Task: estimate the DFT-HSE06 result for orthorhombic Pb2SbAsO4I2 [No. 38] (remark: doubtful: it includes the strain energy of another functional's geometry).
Answer: mixing enthalpy with respect to Cmcm PbSbO2I and Cmcm PbAsO2I 6.372 meV per atom